Crystal, System, Functional, Remark, Charge state of lowest formation energy with EF at the germanium valence band edge [e], Most stable charge state for a Fermi level at the Ge conduction-band edge [e]
interstitial H near the interface of GeO2 on Ge(001), "0.3 Å into the amorphous GeO2 from interface 1, bonded to 1 O at charge +1, bonded to 1 Ge at charge -1", TASK, one site in one model; shallow levels aren't counted; includes a wider rearrangement of the stack, 1, -1
interstitial hydrogen near the interface between Al2O3 and Ge(001), "0.9 Å into the amorphous Al2O3 from interface 1, the upper (001) face of Ge against Al2O3, bonded to 1 O at charge +1, bonded to 1 O at charge -1", TASK, "one site in one model; shallow levels aren't counted; includes a wider rearrangement of the stack; the H stays a proton, with its electrons on the stack's own atoms", 1, -1